Simulation summary

PBEsol run on NiAl4 (R-3m), on the lattice of AgAl4 finished: density of states within about 0.2 eV of the Fermi energy = 0.425 states/eV per atom
vdW-DF2 run on Lu3ScS8 (P1) finished: formation energy from the elements = -1.83 eV per atom
PET-OMAD-S (machine-learned potential) run on PbHg2ZnS4 (I-42m) finished: lowest Γ-point phonon frequency excluding acoustic modes (imaginary reported as negative) = 20.39 cm^-1
PBEsol run on ordered Hg0.5Zn0.5S (P3m1) finished: lattice parameter along the a axis = 3.948 Å, c-axis length = 6.578 Å, ρ_calc = 6.173 g/cm^3, average nearest-neighbor distance ⟨d_NN⟩ = 2.378 Å